When ZnTaN2 (space group P3m1, No. 156) is calculated with r²SCAN, the volume is 12.4 Å³ per atom.